First-principles data

PBEsol on HSE06 geometries predicts that Pd on Zn's site in wurtzite ZnO (P63mc) (charge +1, spin 3/2, about C3v symmetry, nucleus: Zn with 4 O at 1.95 to 2.01 Å, 3.3 Å from the atom with the most spin, mean of 6 alike) (remark: the isotropic part lacks core polarization) has an isotropic part of the zinc-67 hyperfine coupling of -1.52 MHz and a ⁶⁷Zn anisotropic hyperfine constant b (A∥ = a + 2b) of -0.51 MHz.